Simulation summary

r²SCAN with HSE06 band edges run on CaCrO4 in I41/amd, La on Ca's site, in the growth that favours it most (remark: further charges may be stable; Its formation energy is below zero at every Fermi level, so either the crystal takes up this defect in bulk, or a competing phase that would limit it isn't listed) finished: defect formation energy at the valence band maximum (q = +1) = -2.88 eV, defect formation energy at the valence band maximum (q = 0) = -0.25 eV
r²SCAN+rVV10 with HSE06 band edges run on C20H10BF2N3S4 in P-1, N vacancy, site 2i at 0.26 0.86 0.28 finished: number of unpaired electrons in the 0 charge state = 1, number of unpaired electrons in the -1 charge state = 0.00